Simulation summary

According to RPBE//rev-vdW-DF2, CH3CHI/Ru(0001) precovered with dmpd at a density of 1.3 nm⁻² (1.59 nm² cell, dmpd: 2,4-dimethylpentadienyl) (remark: the same calculation in rev-vdW-DF2 missed its lab check on clean surfaces) has a formation energy (against CH4(g), HI(g) and H2(g)) of 2.01 eV.
According to HSE06, a Na-for-Mg substitution in magnesium monoxide (charge 0, spin 1/2, about Cs symmetry, nucleus: O with 6 Mg at 2.09 to 2.14 Å, 2.88 Å from the atom with the most spin) (remark: HSE06, which gave the structure, may spread the hole too far; its structure isn't quite that of the measured centre) has a principal ¹⁷O hyperfine value (smallest in size) of 6.44 MHz, a principal ¹⁷O hyperfine value (middle in size) of 6.49 MHz, a principal ¹⁷O hyperfine value (largest in size) of -24.7 MHz and a core-polarization part of the isotropic ¹⁷O hyperfine coupling of 8.72 MHz.
According to HSE06, extra H atom at an interstitial site near the amorphous La2O3/amorphous HfO2 interface (depth of 1.2 Å in amorphous La2O3 from interface 1, 1 O neighbor(s) in charge state +1, 3 La neighbor(s) in charge state -1, E_F = E_VBM of a-La2O3, referenced to molecular H2) (remark: one site in one model; not converged with the cell's size; not checked against measurements) has a formation energy (charge -1) of 2.84 eV.
At the BEEF-vdW on rev-vdW-DF2 geometries level, an ordered monolayer of the thiol C12H26S (R-SH → RS* + H*, R = dodecyl, H* on a surface anion) on clean β-Ga2O3 (010) surface (coverage 1.46 molecules nm⁻², 1 per surface cell) (remark: not checked against measurements; the uncoated surface has a lower, rebuilt form) shows a reaction energy per molecule (from the uncoated surface and the gas, negative if favourable) of -3.23 eV.
According to r2SCAN+rVV10, B-doped rock-salt MgO (2 B replacing Mg, 1 Mg vacancy, 16 formula units) (lowest-energy ordering among those sampled, stress-free cell, SG Fmm2) (remark: not checked against measurements) has a share of O in the valence band edge of 0.97, a share of O in the conduction band edge of 0.53, a share of Mg in the conduction band edge of 0.40 and a share of B in the conduction band edge of 0.07.
At the r2SCAN+rVV10 level, Pca2₁ Hf0.5Zr0.5O2 with 12.5% Ce on the cation sites (Hf14Zr14Ce4O64 SQS supercell, one configuration, matched to the polar phase's (111) plane at +2% biaxial strain, own lowest-energy orientation) (remark: not checked against measurements) shows a shortest edge of the pseudocubic cell of 5.139 Å, a middle edge of the pseudocubic cell of 5.159 Å and a longest edge of the pseudocubic cell of 5.332 Å.
At the r2SCAN+rVV10 level, the reaction WCl5 → WCl4* + Cl* (dissociative adsorption) on bare Cu(100) (1.01 nm² cell) shows a Bader charge of the reacting Cu atom at the transition state of 0.12 e, a Bader charge of the reacting W atom at the transition state of 1.54 e and a Bader charge of the reacting Cl atom at the transition state of -0.56 e.
According to LAK on r2SCAN geometries, an O atom (bonded to 2 In and 2 Zn; 3.70 Å from the defect) at an O vacancy (charge +2; the missing O was bonded to 3 In and 1 Zn; nearest metals Zn at 2.1 Å, In at 2.2 Å, In at 2.4 Å, In at 2.6 Å and In at 3.5 Å) in non-crystalline In–Ga–Zn oxide with [In]:[Ga]:[Zn] = 2:1:3 (remark: such values missed their lab check; a learned potential made the glass; includes a lasting rearrangement of the glass) has a quadrupole coupling C_Q of ¹⁷O of -2.55 MHz.
According to PBEsol on r2SCAN geometries, amorphous Ru70Ta30 with one Ru atom replaced by Sb (mean value over the sites sampled) (remark: not checked against measurements; a learned potential made the glass) has a substitution energy (against bulk Sb and bulk Ru) of 0.44 eV.
According to PBEsol, the band of the antisymmetric deformation of CH3 bonded to N (the higher in wavenumber of 2 such; 2 modes per cell) at the reacting site before the step NMe2* + H* → HNMe2 (earlier: HNMe2 dissociates at a bond to H) on clean Rh(111) (1.0 nm² surface cell) (remark: such values missed their lab check in r2SCAN+rVV10) has a harmonic wavenumber (intensity-weighted mean) of 1404 cm-1.
According to LAK ΔSCF on r2SCAN geometries, an O atom (neighbours Ga at 1.88 Å (which has 4 O), In at 2.27 Å (5 O), In at 2.28 Å (6 O), In at 2.30 Å (6 O)) in amorphous ternary oxide containing indium and gallium in a mole ratio of 2 to 1 (pristine, quenched model 5) (remark: not checked against measurements; a learned potential made the glass) has a core-level O 1s binding-energy shift (relative to its element's mean in the defect-free film) of 0.49 eV.
At the HSE06 on r2SCAN geometries level, cleavage on the (111) plane of lead monotelluride (space group Fm-3m, #225) (cleaved between atomic layers 1.89 Å apart, one surface Te-terminated and the other Pb-terminated) (remark: not checked against measurements; may depend on the slab's thickness) shows a relaxed work of separation (both faces together, in the 1×1 cell) of 1.455 J/m².
According to transition-state theory on RPBE with PBEsol's prefactor, an isolated Ti adatom at a close-packed step edge of V(110) (remark: the same calculation in r2SCAN+rVV10 missed its lab check on barriers; only a scale, as the barrier is under 3 kT) has a rate per path of hopping on the terrace (100 °C) of 2.4e+11 s⁻¹, a rate per path of hopping on the terrace (250 °C) of 5.2e+11 s⁻¹ and a rate per path of hopping on the terrace (400 °C) of 8e+11 s⁻¹.
According to r2SCAN on HSE06 geometries, a Bi-for-Y substitution in bixbyite yttrium sesquioxide (charge -1, spin 1/2, on the Y site with 6 O at a mean 2.28 Å, about C3 symmetry, nucleus: O with 4 Y at 2.25 to 2.32 Å, 5.69 Å from the atom with the most spin, mean of 3 alike) (remark: this charge is never the stable one; in a test radical the isotropic part was over 25% off the all-electron value) has an isotropic ¹⁷O hyperfine coupling a of -1.45 MHz and an axial ¹⁷O hyperfine coupling b (A∥ = a + 2b) of -0.33 MHz.
According to r2SCAN with semicore states, a Zn atom (bonded to 4 O at 1.83 to 2.49 Å) in amorphous Ga-Zn oxide (Ga:Zn = 2:1) (defect-free, quenched sample 7) (remark: such values missed their lab check; a learned potential made the glass) has a quadrupole coupling C_Q of ⁶⁷Zn of 49.8 MHz.
At the r2SCAN level, an O atom (bonded to 1 In, 1 Ga and 1 Zn; 3.22 Å from the defect) at interstitial H (charge -1; as a hydroxyl; nearest metals Ga at 2.4 Å, In at 2.7 Å, Ga at 2.8 Å, Ga at 3.0 Å and Ga at 3.0 Å) in non-crystalline In–Ga–Zn oxide with [In]:[Ga]:[Zn] = 3:2:1 (remark: not checked against measurements; a learned potential made the glass; metals trap two of the electrons, and in HSE06 such forms are almost never as stable as charge +1; without the cell's charged background, about 0.2 eV higher per unit of positive charge; with the core hole its sign may differ) shows an initial-state O 1s binding-energy shift (relative to its element's mean in the defect-free film) of -0.05 eV and an initial-state O 1s binding-energy shift (relative to the same atom without the defect) of -0.15 eV.
At the level of a mean-field microkinetic model on RPBE//rev-vdW-DF2 (worse than guessing on published processes), thermal ALD of RuAl on Al/Ru-terminated RuAl(110) from RuCl4, then Al(CH3CH(CH2)CH3)3 (doses: 10 Pa for 2 s then 100 Pa for 10 s, with 5 s purges) (remark: this model missed its lab check; growth from the precursor alone may be false; self-limited growth) shows a net Al growth per cycle (100 °C) of 4.8 atoms/nm² and a net Ru growth per cycle (100 °C) of 5.5 atoms/nm².
At the level of a mean-field microkinetic model on rev-vdW-DF2 (worse than guessing on published processes), thermal ALD of TiSi2 on Si/Ti-terminated C54-TiSi2(131) (axes a < b < c) from Ti(N(CH3)2)3Cp, then Si2Cl6, then H2 (doses: 10 Pa for 2 s then 100 Pa for 10 s then 100 Pa for 10 s, with 5 s purges) (remark: this model missed its lab check; the precursor already loosens a ligand as it lands; the model has no sink for the precursor's carbon, so any that stays limits growth; saturation is unsure, as dense layers rebuild the surface; self-limited growth, off the film's composition, with solid TiN favoured) shows a net Si growth per cycle (400 °C) of 0.00 atoms/nm² and a net Ti growth per cycle (400 °C) of 0.49 atoms/nm².
At the r2SCAN level, the Al–Si complex (Al_Si–Si_N) in β-trisilicon tetranitride (space group P63/m, #176) (3-fold Si-coordinated N site, mean distance 1.73 Å, total magnetic moment 0 μB for q = 0 and 1 μB for q = -1, metastable configuration for q = -1) (remark: one charge is never the lowest (negative U); the pair isn't bound at some charges; the carrier changes its orbital on the way; such barriers missed their lab check, and real ones can be far lower) shows a Marcus capture barrier (electron capture at charge 0) of 0.01 eV.
At the rev-vdW-DF2//r2SCAN+rVV10 level, the etch step (*Si)2SiBr2 + Br2(g) → (*Si)SiBr3 + *SiBr (Br2 breaking the Si-Si back bond; once the site has reacted with 1 Br2) on Br-terminated Si(100)-(2×1), one Br per dimer atom (1.18 nm² supercell) (remark: r2SCAN+rVV10 missed its lab check on barriers; a higher saddle may lie on the way; a lower path may exist; includes the strain of a crowded layer; one ligand starts as a bridge to another atom; other bonds change too; the saddle covers only a later part of the step) shows an activation barrier (from the adsorbed state) of 1.40 eV, a transition-state energy (relative to the separated reactants) of 1.10 eV and an overall barrier (largest rise from any state to a later one) of 1.40 eV.
At the DD-PBE0 on HSE06 geometries level, the In–vacancy complex (In_Ga–V_Ga) in gallium mononitride (charge -2, spin 1/2, about Cs symmetry, nucleus: Ga with 4 N at 1.94 to 1.95 Å, 4.4 Å from the atom with the most spin, mean of 2 alike) (remark: rough, as it's sensitive to the k-mesh; the isotropic part lacks core polarization) shows an isotropic ⁶⁹Ga hyperfine coupling a of -6.04 MHz and an axial ⁶⁹Ga hyperfine coupling b (A∥ = a + 2b) of 0.91 MHz.
At the binary-encounter-Bethe (BEB) theory on G0W0 levels//ωB97X-D3(BJ) level, gaseous GeClBr3 (name: tribromochlorogermane) (remark: not checked against measurements) shows a total electron-impact ionization cross section at 100 eV of 17.4 Å², a total electron-impact ionization cross section at 200 eV of 13.0 Å², a total electron-impact ionization cross section at 500 eV of 7.26 Å² and a total electron-impact ionization cross section at 1000 eV of 4.31 Å².
At the HSE06 ΔSCF on r2SCAN geometries level, an O atom (neighbours Zn at 1.93 Å (which has 4 O), Zn at 2.04 Å (4 O), In at 2.20 Å (5 O), In at 2.43 Å (6 O); 2.5 Å from the defect) at an O vacancy holding one H (charge +1; as H on metal; the missing O was bonded to 2 In and 2 Zn; nearest metals Zn at 1.9 Å, In at 2.1 Å, In at 2.2 Å, Zn at 2.3 Å and Zn at 3.0 Å) in amorphous ternary oxide containing indium and zinc in a mole ratio of 1 to 1 (remark: not checked against measurements; a learned potential made the glass; without the cell's charged background, about 0.2 eV higher per unit of positive charge) shows a core-level O 1s binding-energy shift (relative to its element's mean in the defect-free film) of 0.23 eV.
According to RPBE, substitutional Mo on the Al sublattice at the (211) twin boundary in θ-CuAl2 (areal solute density 1/0.74 nm⁻²) (remark: not checked against measurements) has a Rice-Wang change in the work of separation per solute atom (negative if embrittling) (solute left where the cleavage finds it) of 1.54 eV.
At the r2SCAN+rVV10 level, the reaction BCl3 → BCl2* + Cl* (dissociative adsorption) on m-HfO2(-111) surface, adsorbate-free (cell area 1.31 nm²) (remark: this method missed its lab check on barriers) shows an activation barrier (from the adsorbed state) of 0.17 eV, a transition-state energy (relative to the separated reactants) of -2.78 eV and a reverse barrier of 0.09 eV.
According to HSE06, Si dangling bond with two N and one O back bonds near the Si(001)/Si4O5N2 interface (1.9 Å into the amorphous Si4O5N2 from interface 1, total charge 0, reaction: Si-F + H2O → Si-OH + HF) (remark: one path at one site in one model; not checked against measurements) has a forward barrier of 2.01 eV, a reverse barrier of 1.72 eV and a reaction energy (final less initial state) of 0.29 eV.
According to r2SCAN-D4/SMD//B3LYP-D4, OH⁻-mediated Si–N bond breaking in the SiF3-N(SiH3)2 cluster model of silicon nitride in water (no extra explicit waters, [etchant] = 1 mol/L, by an associative mechanism) (remark: this method missed its lab check; the change with temperature is unreliable; with so few waters the barrier may be far off; ωB97M-V's Si-N barriers are far below those from measured etch rates) has a log10 of the Eyring rate per bond in s⁻¹ (80 °C, 1 mol/L of etchant) of 0.1.
According to ωB97M-V//ωB97X-D3(BJ), gaseous Cr(CO)3(PH3) (name: tricarbonyl(phosphine)chromium) (remark: not checked against measurements; a ground state's spin is unsure) has an adiabatic ionization energy of 5.64 eV.
At the rev-vdW-DF2//r2SCAN+rVV10 level, NH2 on the monoclinic ZrO2(-111) facet, hydroxylated with 2.3 terminal and 2.3 bridging OH per nm² and carrying 2.3 H2O per nm² (non-dissociative adsorption, θ = 0.75 nm⁻²) (remark: not checked against measurements) shows an adsorption energy (negative if bound) of -1.07 eV.
At the r2SCAN+rVV10 level, a neutral In atom on Ga's site in clean GaAs(001)-c(4×4)β, strained by −3.0% in its plane (1.20 nm² supercell) shows a mean length of the In atom's bonds to the host (in the third atomic layer) of 2.62 Å, a mean length of the In atom's bonds to the host (in the fifth atomic layer) of 2.57 Å, a mean length of the In atom's bonds to the host (in the seventh atomic layer) of 2.57 Å and a mean length of the In atom's bonds to the host (in the ninth atomic layer) of 2.56 Å.
According to r2SCAN-D4/SMD//B3LYP-D4, the aqueous cleavage of the Si-N bond of Si(SiH3)3-NHSiH3 (a cluster model of silicon-rich nitride) by F⁻ (3 extra explicit H2O, [etchant] = 1 M, associative pathway) (remark: this method missed its lab check; the vibrations don't confirm a saddle; ωB97M-V's Si-N barriers are far below those from measured etch rates) has a Gibbs energy barrier at 25 °C (largest rise from the reactants or any minimum reached first) of 72.8 kJ/mol and a log10 of the Eyring rate per bond in s⁻¹ (25 °C, 1 mol/L of etchant) of 0.0.
At the ωB97X-D3(BJ) level, the product complex of the gas-phase ligand exchange GaF3 + SiH2I2 → GaF2I + SiH2FI (singlet) shows a Ga-F distance (bond that the reaction breaks) of 4.82 Å, a Ga-F Mayer bond order (bond that the reaction breaks) of 0.00, a Si-I distance (bond that the reaction breaks) of 5.20 Å, a Si-I Mayer bond order (bond that the reaction breaks) of 0.00, a Ga-I distance (bond that the reaction forms) of 2.44 Å and a Ga-I Mayer bond order (bond that the reaction forms) of 1.16.